{"formula": "CrNiSe2", "sg": "#164", "case": "at 5 GPa", "xc": "DFT (PBEsol)", "magnetization M [μ_B/atom]": 0.57}
{"formula": "GaBi (gallium bismuthide)", "sg": "#221", "xc": "DFT (LDA)", "volume [Å³ per atom]": 23.8}
{"formula": "Mg3ZnO4", "sg": "Pmm2", "case": "-1.5% biaxial strain in the (010) plane", "xc": "DFT (PBEsol)", "lattice parameter a [angstrom]": 3.439, "lattice constant b [angstrom]": 4.280, "lattice parameter c [angstrom]": 5.934, "density [g cm⁻³]": 3.846, "average distance from each atom to its closest neighbor [angstrom]": 1.977, "min. O–1NN distance [angstrom]": 1.970}
{"formula": "HfSeN2S", "sg": "#119", "xc": "DFT (PBE)", "volume [Å³ per atom]": 16.0}
{"formula": "HfZrNb2O8", "sg": "#10", "xc": "DFT (PBE)", "min. Nb–1NN distance [angstrom]": 2.168, "longest center-to-vertex distance in the Nb coordination polyhedron [angstrom]": 2.181}
{"formula": "V5B2Si T2 phase", "case": "+1% biaxial strain in the (001) plane", "xc": "PET-OMat-S (machine-learned potential)", "energy difference ΔE with respect to the unstrained lattice [meV per atom]": 3.345, "avg. in-plane stress (+ = tension) [GPa]": 4.704}
{"formula": "KSbS2", "sg": "#15", "case": "+2.25% shear strain between [001] and [010]", "xc": "DFT (r2SCAN)", "conduction-band effective mass [m_0]": 0.49}
{"formula": "Ga2AlPAs2", "sg": "#119", "xc": "DFT (PBE)", "conduction-band effective mass [m_0]": 0.07}
{"formula": "TaRe", "sg": "#65", "xc": "DFT (PBE)", "formation energy per atom [eV per atom]": -0.21}
{"formula": "trigonal magnesium arsenide", "xc": "DFT (PBE)", "Hill shear modulus [GPa]": 15.74, "E_Hill [GPa]": 42.68, "elastic stiffness c11 [GPa]": 91.30, "elastic stiffness c12 [GPa]": 46.20, "elastic stiffness c13 [GPa]": 21.76}
{"formula": "Au3CuSn4", "sg": "#10", "case": "-3% uniaxial strain along [001]", "xc": "PET-MAD-S 1.6 (machine-learned potential)", "volume [Å³ per atom]": 21.7}
{"formula": "WTi3O8", "sg": "C222", "xc": "SevenNet-l3i5 (machine-learned potential)", "B0 [GPa]": 161}
{"formula": "PbGeSiN4", "sg": "#6", "xc": "MACE-MPA-0 (machine-learned potential)", "B0 [GPa]": 94}
{"formula": "WMoSe4", "sg": "#12", "case": "-1.5% uniaxial strain along [010]", "xc": "PBE+D3(BJ)", "directional harmonic mean hole mass ⟨1/mh*⟩⁻¹ [m_0]": 0.929, "energy difference ΔE with respect to the unstrained lattice [meV per atom]": 2.746, "longitudinal stress in uniaxial tension (+) or compression (−) [GPa]": -2.937}
{"formula": "InS", "sg": "C2/m", "case": "-1% biaxial strain in the (001) plane", "xc": "rev-vdW-DF2", "conduction-band effective mass [m_0]": 0.29, "observed": "unstrained InS (orthorhombic, Pnnm): electron mass 0.4 m_e"}
{"formula": "Sc2GeSiO7", "sg": "Cm", "xc": "PW91", "remark": "doubtful: it includes the strain energy of another functional's geometry", "formation energy per atom [eV per atom]": -2.85}